{"formula": "amorphous InGaZnO4 (cooled at 3 K/ps)", "case": "Zn atom (bonded to 4 O; 3.14 Å from the defect) at interstitial H (charge +1; as a hydroxyl; nearest metals Ga at 2.5 Å, Zn at 2.7 Å, Zn at 2.7 Å, In at 2.8 Å and Zn at 2.8 Å)", "xc": "HSE06 on r²SCAN geometries", "remark": "such values missed their lab check; a learned potential made the glass", "⁶⁷Zn quadrupole coupling C_Q (eQV_zz/h) [MHz]": -11.7}
{"formula": "bare (-111)-oriented monoclinic HfO2 surface", "case": "ordered monolayer of the phosphonic acid C6H6F9O3P (R-PO(OH)2 → RPO3H* + H*, R = 1H,1H,2H,2H-perfluorohexyl, H* on a surface anion), coverage 2.29 molecules nm⁻², 1 per surface cell", "xc": "optB88-vdW on rev-vdW-DF2 geometries", "remark": "not checked against measurements; protons moved, so the layer isn't quite the equation's product", "monolayer formation energy per molecule from the uncoated substrate and the vapor (negative values favorable) [eV]": -4.39}
{"formula": "isolated neutral Ge–Bi atom pair", "case": "lowest-energy spin-unrestricted solution found", "xc": "scalar-relativistic r²SCAN", "excess of α over β electrons at an interatomic distance of 0.8 Å": 1, "excess of α over β electrons at an interatomic distance of 0.9 Å": 1, "excess of α over β electrons at an interatomic distance of 1 Å": 1, "excess of α over β electrons at an interatomic distance of 1.1 Å": 1, "excess of α over β electrons at an interatomic distance of 1.2 Å": 1, "excess of α over β electrons at an interatomic distance of 1.3 Å": 1}
{"formula": "zinc blende InP", "sg": "F-43m", "case": "fluorine-for-phosphorus substitution, q = +2, F relaxed off-site, no electron–phonon scattering, defect density 1e20 cm⁻³, T = 300 K, relaxation time approximation", "xc": "HSE06 (partly with r²SCAN force constants) + T-matrix and Boltzmann transport", "remark": "the same calculation in r2SCAN missed its lab check on dopants that give free carriers; the defect's scattering is probably a little low; rough, as a distortion around the defect is nearly unstable", "phonon frequency at 50% cumulative lattice thermal conductivity [THz]": 0.75, "phonon mean free path at 50% cumulative thermal conductivity [nm]": 610}
{"formula": "the asymmetric 80° grain boundary (-8 5 3 1)/(1 3 -4 -11) in hcp Ru", "xc": "LAK + Landauer transport", "remark": "the same calculation in r2SCAN missed its lab check", "AR [fΩ m²]": 0.631, "mean electron reflectivity seen from the (-8 5 3 1) grain [%]": 46.1, "mean electron reflectivity seen from the (1 3 -4 -11) grain [%]": 54.9, "ballistic Landauer conductance per unit area [×10¹⁵ S/m²]": 0.8003}
{"formula": "ScNi2In", "sg": "Fm-3m", "xc": "PBEsol + Boltzmann transport with electron-phonon scattering", "remark": "the same calculation in r2SCAN missed its lab check on Hall coefficients for a constant mean free path", "ordinary RH at 295 K (low-field limit, negative if electron-like) [×10⁻¹⁰ m³/C]": 0.736, "Hall mobility limited by electron-phonon scattering at T = 295 K [cm2/V·s]": 5.3}
{"formula": "amorphous GaZnO_x (Ga/Zn = 1/2)", "case": "Zn atom (bonded to 3 O; 2.13 Å from the defect) at an O vacancy (charge +2; the missing O was bonded to 1 Ga and 2 Zn; nearest metals Zn at 2.1 Å, Ga at 2.5 Å, Zn at 2.5 Å, Ga at 2.6 Å and Ga at 3.7 Å)", "xc": "DFT (r2SCAN)", "remark": "not checked against measurements; a learned potential made the glass; without the cell's charged background, about 0.2 eV higher per unit of positive charge; with the core hole its sign may differ", "ΔEB(Zn 1s, initial state) with respect to the pristine-film Zn average [eV]": 0.29, "ΔEB(Zn 1s, initial state) with respect to the same site in the defect-free cell [eV]": 0.42}
{"formula": "3C-SiC", "sg": "F-43m", "case": "Co on Si's site, charge +1", "xc": "DFT (PBEsol)", "remark": "from a small supercell, whose images affect the defect strongly", "on-site IFC of Co (isotropic) [eV/Å²]": 20.6}
{"formula": "loss of one N atom from adsorbed NHN to the Rh(111) surface, leaving NH* and N*", "xc": "rev-vdW-DF2", "nitrogen–nitrogen distance in the transition structure (bond being broken) [Å]": 1.79, "imaginary frequency of the transition state (magnitude, rigid slab) [cm-1]": 577, "net atomic Bader charges summed over the adsorbate in the transition state [e]": -0.85, "ZPE correction to Ea,fwd [eV]": -0.08}
{"formula": "Si3N4", "case": "N PKA, β phase of Si3N4, site off the 3-fold axes coordinated by 3 Si, 182 atoms, T = 0 K, knock-on along [-0.28 -0.4 0.68 1] at 27° to a bond vector from the site, aimed 0.5 Å wide of the N atom 2.8 Å ahead", "xc": "r²SCAN molecular dynamics", "remark": "not checked against measurements", "TDE for any surviving defect [eV]": 26.0, "Ed (Frenkel defect, not necessarily of the primary knock-on atom) [eV]": 26.0}
{"formula": "adsorbed SiHBr3 on W(110)", "xc": "rev-vdW-DF2", "remark": "some starts fell apart, so it may be short-lived", "ΔZPVE on adsorption [eV]": -0.02, "Bader charge on the adsorbate (net) [e]": -0.18, "work function shift on adsorption at 1 adsorbate per 1.14 nm² [eV]": -1.05, "maximum harmonic vibrational wavenumber of the adsorbate [cm-1]": 2110}
{"formula": "clean (111) surface of platinum", "case": "one impact of a neutral 6.8 eV Xe atom, target at 0 K, bombarded at 45° to the normal, line of incidence 0.70 and 1.57 Å from two Pt atoms in the top surface plane, when the incident particle experiences the largest force", "xc": "r²SCAN molecular dynamics", "remark": "one trajectory, not a mean", "net force on the projectile [eV/Å]": 11.6, "projectile–nearest Pt distance [Å]": 2.17, "depth of the projectile relative to the highest host atom (positive below, negative above) [Å]": -1.77, "projectile's kinetic energy [eV]": 2.55}
{"formula": "bare W(110) against amorphous Si3N4 having 4.3 NH2 and 4.3 NH sites per nm²", "case": "initial uptake of MoCl5 after the inhibitor p-toluidine (100 Pa; a full layer wherever it stays), gas-phase precursor at a pressure of 10 Pa", "xc": "transition-state theory on optB88-vdW//r²SCAN+rVV10 (no better than guessing on published processes)", "remark": "r2SCAN+rVV10 missed its lab check on sticking probabilities; first steps on ideal surfaces, not a film's selectivity; one patch of a glass that a learned potential made; the limits are for a further step that takes 1 s or no time; the slab has a lower form; this approach missed its lab check on selectivity; uptake on Si3N4 may be too high; uptake on W(110) may be too high", "lower bound on the uptake rate on W(110) relative to that on Si3N4 at 550 °C, as log10": -12.3, "upper bound for the uptake rate on W(110) relative to that on Si3N4, as log10, at 550 °C": 0.4}
{"formula": "clean Cu2O(111) surface", "case": "ordered monolayer of C6H6O (R-OH → RO* + H*, R = phenyl, H* on a surface anion)", "xc": "r²SCAN+rVV10 on rev-vdW-DF2 geometries", "remark": "this kind of calculation missed its lab check; a non-stoichiometric surface may be more stable; at one density or more, not every molecule is bonded to the surface; at one density or more, protons moved, so the layer isn't quite the equation's product; at one density or more, includes a rearrangement of the surface", "grafting density that minimizes the energy per molecule (candidates 3.23 and 4.84) [molecules/nm²]": 3.23}
{"formula": "Si-I", "case": "vanadium at a substitutional site, charge 0, spin 1/2, about D2d symmetry, nucleus: Si with 4 Si at 2.36 Å, 5.94 Å from the atom with the most spin, mean of 4 alike", "xc": "DD-PBE0 on HSE06 geometries", "remark": "the ground state is unsure; sensitive to the k-mesh", "Voronoi spin population of the atom [electrons]": -0.006}
{"formula": "amorphous InGaZnO_x (In/Ga/Zn molar ratio 3/1/2)", "case": "24 Zn atoms, defect-free quenched configuration #2", "xc": "DFT (r2SCAN)", "remark": "such values missed their lab check; a learned potential made the glass", "all-site mean magnitude of C_Q (eQV_zz/h) for ⁶⁷Zn [MHz]": 19.6, "mean zinc-67 quadrupolar coupling magnitude C_Q for the 20 atoms with 4 oxygen nearest neighbours [MHz]": 19.4, "mean zinc-67 quadrupolar coupling magnitude C_Q for the 4 atoms with 5 oxygen nearest neighbours [MHz]": 20.4}